DFT results

Calculations on MgGeO<sub>3</sub> [I4/mcm, #140] (10 GPa) with DFT-LDA yield an electron effective mass of 0.34 m_0.
Calculations on Sn<sub>2</sub>GeSiO<sub>8</sub> [Cmm2, #35] (under biaxial strain of +2% in the (001) plane, other dimensions fixed) with AM05 yield an electron effective mass of 0.18 m_0.